{"compound": "RhPt2Zn4", "space_group": "I4/mmm", "method": "OFR2", "ΔH_f [eV per atom]": -0.5}
{"compound": "orthorhombic Au4HfZn", "space_group": "Cmmm", "method": "DFT-PBEsol", "ΔH_f [eV per atom]": -0.4}